{"compound": "Cs2 O11 Ta4", "space_group": "Imm2, no. 44", "method": "r2SCAN", "formation energy [eV/atom]": -2.93}